Computed values

When C4H10ClN [Pnma] is calculated with r2SCAN+rVV10 shifted to the HSE06 gap, the refractive index along the a axis at 589 nm is 1.61, the refractive index along the b axis at 589 nm is 1.59 and the real part of the refractive index for E ∥ c at 589 nm is 1.62.
When MgAl2Se4 [I-42m] is calculated with r2SCAN+rVV10 shifted to the HSE06 gap, the ordinary index n_o at 589 nm (E ⊥ c) is 2.38 and the real part of the refractive index for E ∥ c at 589 nm is 2.36.
We ran r2SCAN+rVV10 shifted to the HSE06 gap on Cs3AlSb2 [Ibam] and found that its refractive index along the a axis at 589 nm is 3.05, its refractive index along the b axis at 589 nm is 2.88 and its real part of the refractive index for E ∥ c at 589 nm is 3.28.
When LiCuPdCl6 [P42nm] is calculated with r2SCAN shifted to the HSE06 gap, the ordinary index n_o at 589 nm (E ⊥ c) is 2.03 and the real part of the refractive index for E ∥ c at 589 nm is 3.11.